Computed values

Formula & Symmetry & Case & Theory & Result & lab value \\
\hline
TiSiC2 & P3m1 & +0.75% biaxial strain in the (0001) plane & PBE+D2 & mean atomic volume 11.8 Å^3/atom & - \\
w-BN & P6$_3$mc & +1.5% uniaxial strain along [0001] & GW (G₀W₀@PBE) & calculated energy band gap 6.67 eV & unstrained BN (hexagonal, P63/mmc): band gap = 6.4 eV (approximate) \\